Calculated properties

ordered Rb₀.₂₅Li₁.₇₅O [#215] was studied in DFT-HSE06, where its calculated band gap Eg equals 5.02 eV.